Relaxed structures from a DFT study of Si on Al's site at the As core of the 90° Shockley partial in AlAs (F-43m)

They can include metastable forms and reference structures, such as a clean host or a free molecule. Learned potentials proposed many of the starting structures, and made any amorphous part.

The defect in the dipole's cell (Al287As288Si, charge -2, net moment 1 μB), relaxed in r2SCAN:
576
Lattice="19.6482 -19.728 0.0167 22.0094 19.728 -0.0284 0 0 16.0645" pbc="T T T"
As 20.447 -16.857 0.047
Al 22.741 -16.028 0.037
As 15.68 -13.566 0.037
As 22.635 -13.568 0.021
Al 18.004 -12.741 0.031
As 10.995 -10.293 0.042
As 17.976 -10.275 0.019
Al 20.299 -9.453 0.01
Al 13.324 -9.441 0.018
As 20.335 -6.989 0.003
Al 15.713 -6.152 0.005
Al 8.613 -6.134 0.031
As 8.521 -3.676 0.035
Al 3.817 -2.869 0.039
As 38.188 -0.416 0.046
As 35.471 2.817 0.039
Al 30.661 3.604 0.043
Al 37.785 3.694 0.029
As 30.66 6.097 0.024
As 16.757 6.21 -0.007
As 23.639 6.172 -0.012
Al 33.004 6.933 0.032
Al 19.051 7.019 -0.01
Al 25.974 6.98 -0.007
As 26.002 9.447 0.001
As 19.062 9.471 -0.001
Al 14.455 10.243 0.006
Al 21.365 10.293 -0.001
Al 28.331 10.27 0.013
As 14.416 12.684 0.037
As 28.301 12.738 0.007
As 21.318 12.751 0.01
Al 16.686 13.565 0.017
Al 23.628 13.567 0.007
As 23.515 16.025 0.013
Al 18.843 16.859 0.022
As 36.216 -3.709 0.057
Al 31.806 -2.992 0.087
As 3.46 -0.42 0.111
Al 35.804 0.343 0.13
Al 1.126 0.414 0.074
Al 7.941 0.399 0.053
Al 13.979 0.619 0.25
As 32.214 -0.671 0.367
Al 11.658 0.607 1.365
As 12.259 -3.583 1.868
As 28.78 -0.482 1.901
Al 24.382 0.419 1.906
As 10.977 2.933 1.925
As 19.179 -13.56 2.037
As 26.073 -13.528 1.995
Al 14.475 -12.785 2.047
Al 21.489 -12.74 2.027
As 14.474 -10.295 2.032
As 21.449 -10.28 2.016
As 28.341 -10.278 1.986
Al 16.809 -9.457 2.029
Al 23.756 -9.452 2.008
Al 30.658 -9.514 1.992
Al 9.833 -9.416 2.047
As 30.645 -7.086 1.986
As 16.851 -6.984 2.026
As 23.777 -6.997 1.999
As 9.843 -6.919 2.037
Al 19.188 -6.162 2.012
Al 26.088 -6.19 1.987
Al 12.191 -6.069 1.964
As 19.325 -3.698 2.01
As 26.173 -3.732 1.974
Al 21.666 -2.859 1.986
Al 28.483 -2.938 1.959
Al 14.7 -2.819 1.987
As 22.021 -0.409 1.97
Al 17.544 0.413 2.022
Al 39.321 0.433 2.024
As 4.239 2.867 2.024
As 17.771 2.876 1.996
As 24.701 2.873 1.97
Al 34.208 3.49 2.049
Al 20.074 3.714 1.995
Al 27.078 3.66 1.97
Al 6.5 3.753 1.977
Al 13.242 3.799 1.966
As 34.163 6.022 2.042
As 27.148 6.137 1.993
As 13.302 6.234 1.995
As 20.178 6.175 1.999
Al 29.497 6.947 2.033
Al 8.722 7.012 1.955
Al 15.607 7.003 2
Al 22.491 7.003 1.998
As 15.61 9.445 2.01
As 29.518 9.438 2.021
As 22.521 9.466 2.007
Al 17.901 10.281 2.006
Al 24.841 10.287 2.009
As 17.854 12.734 2.012
As 24.81 12.752 2.016
Al 20.144 13.567 2.018
Al 27.133 13.587 2.019
As 20.024 16.026 2.024
Al 22.317 16.85 2.018
As 21.996 19.306 2.039
As 16.993 -16.842 2.053
Al 19.301 -16.018 2.052
Al 32.926 -6.244 2.074
As 32.869 -3.815 2.128
As 5.036 -3.676 2.052
Al 7.362 -2.798 2.078
Al 35.089 -2.82 2.075
As 15.272 -0.424 2.06
Al 4.664 0.421 2.087
As 31.773 2.73 2.087
As 34.659 -0.39 2.205
As 7.042 -0.348 2.197
Al 31.097 0.318 2.215
As 11.798 -0.392 3.679
Al 11.203 -2.764 3.937
Al 27.696 0.393 3.873
As 22.637 -13.569 4.035
Al 18.01 -12.747 4.044
Al 24.935 -12.744 4.019
As 10.995 -10.295 4.048
As 17.979 -10.283 4.033
As 24.887 -10.293 4.013
Al 20.3 -9.458 4.024
Al 27.191 -9.494 3.997
Al 13.315 -9.414 4.029
As 27.182 -7.057 3.994
As 20.336 -6.997 4.016
As 13.336 -6.92 4.005
Al 29.499 -6.332 3.989
Al 22.652 -6.164 4.005
Al 15.694 -6.127 4.031
Al 8.686 -6.018 4.048
As 29.486 -3.92 3.952
As 15.798 -3.659 4.036
As 22.772 -3.705 3.995
As 36.259 -3.734 4.037
Al 3.795 -2.876 4.05
Al 18.181 -2.851 4.015
Al 25.092 -2.882 3.979
As 3.457 -0.422 4.046
As 25.383 -0.427 3.96
Al 1.135 0.423 4.047
Al 14.094 0.392 4.035
Al 20.915 0.425 4.007
Si 35.965 0.352 4.012
As 28.217 2.825 4.001
As 14.33 2.866 3.96
As 21.212 2.88 3.997
As 7.574 3.01 4.01
Al 16.627 3.696 3.996
Al 23.547 3.708 3.983
Al 37.843 3.686 4.042
Al 9.875 3.784 3.955
As 9.866 6.228 3.957
As 16.724 6.156 4.006
As 23.653 6.175 3.998
Al 32.999 6.933 4.03
Al 12.163 7.021 3.998
Al 19.025 6.99 4.005
Al 25.987 6.993 3.999
As 19.047 9.449 4.012
As 12.154 9.455 3.999
As 26.025 9.468 4.012
Al 14.463 10.236 4.02
Al 21.352 10.279 4.015
Al 28.358 10.311 4.022
As 14.439 12.67 4.042
As 21.309 12.739 4.022
As 28.362 12.8 4.02
Al 16.71 13.542 4.026
Al 23.617 13.559 4.022
As 23.499 16.017 4.025
Al 18.867 16.851 4.04
As 20.453 -16.851 4.062
Al 22.753 -16.027 4.052
As 15.686 -13.579 4.052
As 8.718 -3.5 4.055
Al 31.714 -3.044 4.142
As 18.573 -0.408 4.069
As 38.271 -0.381 4.096
As 35.54 2.764 4.064
Al 30.64 3.594 4.079
As 30.654 6.088 4.058
Al 8.058 0.611 4.288
As 31.228 -0.623 4.566
Al 10.378 0.602 5.392
As 28.936 -0.622 5.714
Al 28.475 -3.032 5.95
As 10.99 2.936 5.942
As 26.071 -13.527 6.042
Al 21.49 -12.741 6.045
As 14.492 -10.262 6.035
As 21.447 -10.282 6.034
As 28.343 -10.277 6.006
Al 23.754 -9.456 6.018
Al 30.653 -9.494 6.023
Al 16.824 -9.446 6.039
As 30.643 -7.061 6.02
As 16.863 -6.982 6.027
As 23.772 -7.002 6.013
Al 19.197 -6.162 6.023
Al 26.084 -6.209 6.003
Al 12.188 -6.068 6.032
As 26.157 -3.758 5.988
As 5.011 -3.706 6.048
As 19.329 -3.703 6.013
As 12.248 -3.578 6.031
Al 21.667 -2.865 6.005
Al 35.132 -2.912 6.04
Al 7.325 -2.815 6.047
As 22.018 -0.416 6.011
As 34.903 -0.419 5.985
Al 24.336 0.437 5.979
As 17.747 2.871 6.009
As 24.683 2.887 5.998
Al 13.276 3.731 5.977
Al 20.064 3.702 6.001
Al 27.046 3.695 5.986
Al 6.498 3.752 6.044
As 34.213 6.127 6.035
As 13.297 6.183 5.992
As 20.172 6.167 6.011
As 27.137 6.163 6.014
Al 8.724 7.007 5.976
Al 15.597 6.989 6.014
Al 22.488 6.992 6.007
Al 29.486 6.966 6.045
As 15.607 9.436 6.028
As 22.517 9.455 6.019
As 29.514 9.451 6.034
Al 17.901 10.27 6.022
Al 24.837 10.274 6.02
As 17.861 12.723 6.032
As 24.8 12.736 6.026
Al 20.151 13.564 6.033
Al 27.121 13.566 6.023
As 20.04 16.025 6.043
Al 22.333 16.854 6.041
As 16.995 -16.836 6.098
Al 19.306 -16.017 6.077
As 19.179 -13.558 6.057
Al 14.518 -12.736 6.057
Al 9.833 -9.419 6.053
As 9.842 -6.922 6.052
Al 32.944 -6.269 6.064
As 32.904 -3.836 6.103
Al 14.661 -2.795 6.063
As 6.762 -0.414 6.118
Al 4.49 0.41 6.091
Al 17.376 0.423 6.063
Al 39.394 0.449 6.105
As 31.957 2.834 6.097
As 4.227 2.872 6.05
Al 34.306 3.648 6.079
As 22.072 19.317 6.052
As 14.992 -0.348 6.183
Al 32.561 0.435 6.291
As 10.229 -0.41 7.69
Al 27.942 0.4 7.832
Al 10.838 -2.79 7.947
As 25.542 -0.417 7.915
Al 24.928 -12.704 8.037
As 24.894 -10.258 8.029
Al 27.205 -9.465 8.014
Al 13.324 -9.437 8.047
Al 20.302 -9.45 8.043
As 13.365 -6.961 8.019
As 20.336 -6.987 8.035
As 27.212 -7.019 8.013
Al 15.713 -6.151 8.037
Al 22.657 -6.159 8.023
Al 29.522 -6.238 8.023
As 29.562 -3.795 7.995
As 15.846 -3.693 8.028
As 22.784 -3.696 8.012
Al 18.204 -2.867 8.026
Al 25.111 -2.863 7.989
As 18.575 -0.424 8.018
Al 20.893 0.429 8.001
As 28.254 2.847 7.965
As 7.637 2.875 8.024
As 21.197 2.883 8.014
As 14.411 3.016 8.011
Al 23.532 3.714 8.006
Al 9.891 3.767 7.955
Al 16.693 3.767 8.02
As 30.66 6.102 8.05
As 9.861 6.21 7.979
As 16.757 6.209 8.024
As 23.638 6.175 8.02
Al 33.002 6.944 8.048
Al 12.167 6.989 8
Al 19.051 7.019 8.022
Al 25.972 6.983 8.025
As 12.158 9.426 8.003
As 26.001 9.449 8.034
As 19.062 9.471 8.032
Al 14.457 10.239 8.037
Al 21.366 10.29 8.03
Al 28.331 10.271 8.044
As 21.321 12.748 8.04
As 28.3 12.739 8.039
Al 16.704 13.535 8.037
Al 23.63 13.565 8.039
As 23.519 16.023 8.047
As 20.454 -16.854 8.088
Al 22.747 -16.025 8.074
As 15.687 -13.556 8.075
As 22.64 -13.563 8.054
Al 18.011 -12.735 8.067
As 10.994 -10.286 8.064
As 17.979 -10.27 8.053
Al 8.612 -6.133 8.062
As 8.52 -3.675 8.067
As 36.254 -3.743 8.059
Al 31.859 -3.006 8.139
Al 3.821 -2.87 8.072
As 3.478 -0.42 8.144
As 38.268 -0.422 8.075
Al 1.152 0.419 8.113
Al 7.939 0.399 8.086
Al 35.928 0.371 8.091
As 35.493 2.827 8.087
Al 30.66 3.611 8.076
Al 37.805 3.707 8.075
As 14.424 12.682 8.068
Al 18.873 16.845 8.055
Al 13.979 0.618 8.281
As 32.278 -0.634 8.447
Al 11.658 0.606 9.396
As 12.258 -3.582 9.9
As 28.784 -0.478 9.907
Al 24.375 0.424 9.938
As 26.073 -13.528 10.028
As 21.451 -10.279 10.049
As 28.341 -10.279 10.018
Al 23.758 -9.45 10.04
Al 30.657 -9.518 10.024
As 30.645 -7.09 10.017
As 23.781 -6.994 10.03
Al 19.189 -6.159 10.044
Al 26.092 -6.187 10.018
Al 12.191 -6.067 9.996
As 19.324 -3.696 10.042
As 26.179 -3.728 10.001
Al 21.664 -2.857 10.018
Al 28.49 -2.936 9.991
Al 14.7 -2.818 10.02
As 34.752 -0.51 10.022
As 22.017 -0.407 10.002
As 10.977 2.932 9.956
As 17.771 2.877 10.029
As 24.699 2.876 10.001
Al 20.073 3.716 10.028
Al 27.076 3.664 10.002
Al 6.5 3.753 10.011
Al 13.242 3.798 9.998
As 27.148 6.14 10.025
As 13.302 6.233 10.026
As 20.177 6.178 10.033
Al 8.722 7.011 9.987
Al 15.607 7.001 10.032
Al 22.491 7.004 10.032
As 15.611 9.443 10.042
As 22.52 9.467 10.041
Al 17.902 10.279 10.041
Al 24.84 10.288 10.044
As 16.989 -16.847 10.101
Al 19.296 -16.019 10.092
As 19.181 -13.559 10.072
Al 14.478 -12.77 10.081
Al 21.49 -12.739 10.06
As 14.476 -10.283 10.063
Al 16.811 -9.451 10.061
Al 9.833 -9.414 10.076
As 16.852 -6.98 10.058
As 9.843 -6.917 10.067
Al 32.929 -6.264 10.109
As 5.035 -3.677 10.088
Al 35.139 -2.912 10.086
Al 7.361 -2.8 10.112
As 15.271 -0.423 10.094
Al 4.665 0.42 10.128
Al 17.543 0.414 10.056
Al 39.344 0.424 10.091
As 31.774 2.756 10.122
As 4.24 2.866 10.061
Al 34.211 3.552 10.087
As 34.155 6.064 10.057
Al 29.497 6.95 10.064
As 29.518 9.44 10.051
As 17.855 12.732 10.052
As 24.809 12.752 10.051
Al 20.148 13.559 10.051
Al 27.132 13.587 10.053
As 20.033 16.013 10.061
Al 22.321 16.848 10.053
As 22.018 19.305 10.066
As 32.89 -3.834 10.178
As 7.043 -0.349 10.232
Al 31.071 0.36 10.277
As 11.797 -0.392 11.712
Al 27.701 0.392 11.894
As 24.885 -10.295 12.045
Al 27.189 -9.496 12.029
As 27.179 -7.059 12.025
As 20.337 -6.995 12.047
As 13.336 -6.916 12.037
Al 29.497 -6.338 12.021
Al 22.653 -6.162 12.036
As 29.486 -3.925 11.98
As 22.773 -3.704 12.024
Al 25.093 -2.88 12.006
Al 11.203 -2.764 11.97
Al 18.181 -2.85 12.048
As 25.387 -0.425 11.985
Al 20.916 0.426 12.042
Al 35.863 0.386 12.031
As 28.217 2.825 12.03
As 14.33 2.866 11.992
As 21.213 2.881 12.029
As 7.575 3.008 12.043
Al 16.627 3.696 12.029
Al 23.548 3.709 12.017
Al 9.875 3.782 11.988
As 9.865 6.226 11.989
As 16.724 6.157 12.039
As 23.654 6.176 12.032
Al 12.162 7.018 12.03
Al 19.024 6.993 12.04
Al 25.989 6.992 12.034
As 12.153 9.451 12.031
As 26.026 9.468 12.045
As 20.449 -16.855 12.099
Al 22.749 -16.029 12.086
As 15.687 -13.565 12.084
As 22.635 -13.572 12.068
Al 18.008 -12.741 12.077
Al 24.932 -12.746 12.052
As 10.994 -10.286 12.08
As 17.981 -10.277 12.065
Al 20.301 -9.456 12.056
Al 13.316 -9.408 12.063
Al 15.694 -6.125 12.064
Al 8.687 -6.02 12.082
As 15.799 -3.657 12.069
As 36.258 -3.738 12.104
As 8.718 -3.502 12.089
Al 3.791 -2.877 12.086
As 3.451 -0.424 12.085
As 18.574 -0.407 12.102
As 38.227 -0.418 12.083
Al 1.124 0.416 12.092
Al 14.093 0.392 12.068
As 35.48 2.844 12.081
Al 30.636 3.604 12.123
Al 37.797 3.697 12.07
As 30.652 6.097 12.09
Al 32.996 6.946 12.065
As 19.044 9.453 12.051
Al 14.462 10.23 12.053
Al 21.35 10.28 12.05
Al 28.359 10.31 12.056
As 14.438 12.66 12.079
As 21.306 12.738 12.061
As 28.362 12.799 12.054
Al 16.706 13.543 12.069
Al 23.614 13.56 12.057
As 23.495 16.017 12.065
Al 18.871 16.855 12.071
Al 31.711 -3.045 12.182
Al 8.057 0.609 12.323
As 31.205 -0.624 12.584
Al 10.378 0.601 13.427
As 28.925 -0.633 13.736
As 28.338 -10.283 14.038
As 23.767 -7.006 14.045
Al 26.08 -6.213 14.034
As 26.148 -3.762 14.015
As 19.331 -3.703 14.045
Al 28.467 -3.046 13.98
Al 21.67 -2.865 14.037
As 22.025 -0.417 14.042
Al 24.346 0.434 14.012
As 10.99 2.935 13.974
As 17.748 2.871 14.042
As 24.684 2.884 14.03
Al 13.276 3.731 14.01
Al 20.064 3.702 14.034
Al 27.048 3.689 14.022
As 13.297 6.183 14.025
As 20.173 6.166 14.043
As 27.14 6.158 14.047
Al 8.721 7.003 14.008
Al 15.596 6.989 14.048
Al 22.489 6.992 14.041
As 16.968 -16.85 14.114
Al 19.281 -16.028 14.104
As 19.171 -13.566 14.088
As 26.068 -13.53 14.074
Al 14.511 -12.733 14.088
Al 21.482 -12.747 14.077
As 14.491 -10.258 14.068
As 21.443 -10.286 14.066
Al 23.749 -9.46 14.05
Al 30.648 -9.502 14.055
Al 9.835 -9.422 14.091
Al 16.823 -9.444 14.071
As 30.632 -7.072 14.053
As 16.864 -6.981 14.059
As 9.843 -6.924 14.087
Al 32.932 -6.277 14.095
Al 19.198 -6.161 14.055
Al 12.189 -6.068 14.066
As 32.881 -3.855 14.139
As 5.01 -3.707 14.082
As 12.249 -3.579 14.064
Al 35.089 -2.885 14.097
Al 7.324 -2.816 14.081
Al 14.662 -2.794 14.097
As 34.826 -0.428 14.067
Al 4.485 0.408 14.127
Al 17.377 0.423 14.097
Al 39.318 0.42 14.104
As 31.941 2.83 14.128
As 4.227 2.87 14.082
Al 6.497 3.75 14.076
Al 34.281 3.67 14.096
As 34.201 6.145 14.077
Al 29.489 6.966 14.083
As 15.605 9.435 14.063
As 22.517 9.456 14.053
As 29.515 9.451 14.069
Al 17.897 10.278 14.061
Al 24.837 10.273 14.054
As 17.851 12.732 14.08
As 24.799 12.736 14.06
Al 20.143 13.568 14.071
Al 27.12 13.565 14.057
As 20.027 16.025 14.084
Al 22.318 16.857 14.077
As 22.026 19.317 14.088
As 6.759 -0.415 14.153
As 14.992 -0.347 14.216
Al 32.497 0.412 14.351
As 10.23 -0.41 15.723
As 25.554 -0.421 15.949
Al 27.965 0.387 15.876
Al 27.198 -9.475 16.046
As 27.198 -7.033 16.046
As 29.528 -3.824 16.026
As 22.785 -3.698 16.045
Al 25.113 -2.865 16.023
Al 10.839 -2.791 15.979
As 18.578 -0.425 16.05
Al 20.898 0.427 16.033
As 28.256 2.839 16.001
As 21.198 2.881 16.045
As 14.411 3.017 16.044
Al 23.534 3.711 16.039
Al 9.891 3.767 15.988
As 9.861 6.21 16.012
Al 12.166 6.99 16.033
As 12.157 9.427 16.036
Al 24.923 -12.71 16.069
As 24.887 -10.265 16.061
As 13.365 -6.963 16.053
Al 29.504 -6.255 16.055
Al 22.655 -6.161 16.056
As 15.847 -3.694 16.061
Al 18.206 -2.868 16.058
As 7.638 2.875 16.056
Al 16.693 3.767 16.053
